Calculated properties

- HfH<sub>3</sub>F + SiH<sub>4</sub> → HfH<sub>4</sub> + SiH<sub>3</sub>F TS (ligand exchange, gas phase), singlet PES: ωB97X-D3(BJ) Hf-F distance (breaking bond) 2.12 Å, Hf-F Mayer bond order (breaking bond) 0.43, Si-H distance (breaking bond) 1.73 Å, Si-H Mayer bond order (breaking bond) 0.47, Hf-H distance (forming bond) 1.94 Å, Hf-H Mayer bond order (forming bond) 0.48
- the transition state of the gas-phase ligand exchange HfF4 + BCl3 → HfClF3 + BCl2F, singlet path, step 2 of 2: ωB97X-D3(BJ) Hf-F distance (bond that the reaction breaks) 2.26 Å, Hf-F Mayer bond order (bond that the reaction breaks) 0.28, B-Cl distance (bond that the reaction breaks) 2.16 Å, B-Cl Mayer bond order (bond that the reaction breaks) 0.56, Hf-Cl distance (bond that the reaction forms) 2.48 Å, Hf-Cl Mayer bond order (bond that the reaction forms) 0.73